{"formula": "PdSeI2", "sg": "P-1", "case": "(100) surface, 12.3 Å film", "xc": "PBEsol", "average distance from each atom to its closest neighbor [Å]": 2.537, "separation of the film's two opposite outermost atomic planes [Å]": 10.29, "closest atom–atom distance [Å]": 2.374}
{"formula": "(100)-oriented ordered Hf0.5Ti0.5Ni surface", "sg": "P21/m", "case": "9.5 Å thick film", "xc": "r2SCAN", "average distance from each atom to its closest neighbor [Å]": 2.521, "separation of the film's two opposite outermost atomic planes [Å]": 7.334, "closest atom–atom distance [Å]": 2.451}
{"formula": "TiRu3Al2 intermetallic", "sg": "P-3m1", "case": "(10-10) surface plane, 11.1 Å thick film", "xc": "r2SCAN", "electronic DOS in a window of about ±0.2 eV centered on the Fermi energy [states/eV per atom]": 0.573}
{"formula": "Sr2Pd2In3", "sg": "C2/m", "xc": "HSE06", "electronic DOS in a window of about ±0.2 eV centered on the Fermi energy [states/eV per atom]": 0.393}
{"formula": "Ag4Al5 intermetallic", "sg": "I4/mmm", "case": "(100) surface plane, 12.8 Å thick film", "xc": "HSE06", "work function φ [eV]": 4.17}
{"formula": "CoPd3Ni4 intermetallic", "sg": "C2/m", "case": "Fe dopant on a Co site, 1 of 4 replaced", "xc": "HSE06", "maximum atom-resolved spin moment [μB]": 3.545}
{"formula": "(110)-oriented cubic ZnO2 surface", "case": "8.6 Å thick film", "xc": "r2SCAN", "calculated direct band gap [eV]": 1.995}
{"formula": "Ni2Cu7 intermetallic", "sg": "P-62m", "xc": "MS0", "electronic DOS in a window of about ±0.4 eV centered on the Fermi energy [states/eV per atom]": 0.643}
{"formula": "YScPd2Ga2 intermetallic", "sg": "P-3m1", "case": "(10-10) surface plane, 11.4 Å thick film", "xc": "MS1", "electronic DOS in a window of about ±0.2 eV centered on the Fermi energy [states/eV per atom]": 0.729}
{"formula": "zirconium niobium nitride ZrNb2N3", "sg": "P-6m2", "case": "C dopant on a N site (site 1 of 3), 1 of 24 replaced", "xc": "r2SCAN", "electronic DOS in a window of about ±0.4 eV centered on the Fermi energy [states/eV per atom]": 0.296}
{"formula": "zirconium tin sulfide ZrSnS4", "sg": "C2/c", "case": "freestanding sheet, 2L", "xc": "HSE06+D3", "ionization potential [eV]": 7.39}
{"formula": "sodium nickel iron fluoride Na2NiFeF7", "sg": "Imma", "case": "neutral Kr at an interstitial site, simulation box of 44 atoms", "xc": "PBEsol+DMFT", "remark": "not the ground state", "largest screened d-shell local moment in the paramagnetic phase [μB]": 4.833, "largest unscreened (instantaneous) d-shell local moment [μB]": 4.849}
{"formula": "Nb6MoCr intermetallic", "sg": "I4/mmm", "case": "(100) surface plane, 4.5 Å thick film", "xc": "HSE06", "remark": "doubtful: the cells may be in different spin or electronic states, so their differences needn't come from the stated change", "electronic DOS in a window of about ±0.2 eV centered on the Fermi energy [states/eV per atom]": 1.024}
{"formula": "tungsten molybdenum aluminum nitride WMo2AlN4", "sg": "P3m1", "case": "(11-20) surface plane, 4.4 Å thick film", "xc": "r2SCAN", "work function φ [eV]": 3.76}
{"formula": "Ba4BiSe2", "sg": "I41/amd", "case": "neutral Se vacancy, 28-atom cell", "xc": "PBEsol", "remark": "doubtful: the average over energy may be far from the value at the Fermi level itself, and can even change the other way", "electronic DOS in a window of about ±0.4 eV centered on the Fermi energy [states/eV per atom]": 0.762}
{"formula": "ReO3-type AlF3", "case": "Ge dopant on an Al site, 1 of 16 replaced", "xc": "r2SCAN+rVV10", "net magnetic moment of the simulation cell (spin only) [μB]": 1, "maximum atom-resolved spin moment [μB]": 0.345}